First-principles data

Np3CmO8 (space group P-1) | r2SCAN+U | average QTAIM charge of Np: 2.62 e | average QTAIM charge on Cm: 2.17 e | average QTAIM charge of O: -1.25 e